formula	symmetry	case	method	remark	result
ordered Zr0.75Ti0.25O2	P-43m	at 7.5 GPa	evGW@r2SCAN	-	calculated lowest direct bandgap 6.258 eV
MgScCuZn	P-43m	-	SCAN+rVV10	doubtful: it includes the strain energy of another functional's geometry	formation energy from the elements -0.27 eV per atom